Calculated properties

Calculations on the (001) surface of YNiIn2 (space group Cmcm) (7.3 Å film) with DFT (LDA) (remark: doubtful: it includes the strain energy of another functional's geometry) yield a specific surface energy of 1.57 J m-2. With DFT (r2SCAN), we obtain for a (010) slab of nickel germanide (Ni5Ge) (space group Cmmm, #65) (20.7 Å slab) (remark: doubtful: it includes the strain energy of another functional's geometry) a specific surface energy of 2.59 J m-2.